{"compound": "Y2La2O4TeSe", "space_group": "No. 38", "system": "biaxially strained by +2% in the (001) plane", "method": "GAM", "average high-frequency dielectric constant": 7.050, "mean long-wavelength refractive index": 2.655}
{"compound": "ScIn2AlO6", "space_group": "C2/m", "method": "PBEsol", "average high-frequency dielectric constant": 4.953, "mean long-wavelength refractive index": 2.226}
{"compound": "SnO2", "space_group": "No. 61", "experiment": "SnO2 (P42/mnm): electronic permittivity 4.1 (approximate value), refractive index 2.04", "method": "PBEsol", "remark": "doubtful", "average high-frequency dielectric constant": 4.586, "mean long-wavelength refractive index": 2.142}
{"compound": "ZrSrP2O8", "space_group": "No. 12", "system": "in the unit cell of SrZrAs2O8", "method": "PBEsol", "average high-frequency dielectric constant": 3.063, "mean long-wavelength refractive index": 1.750}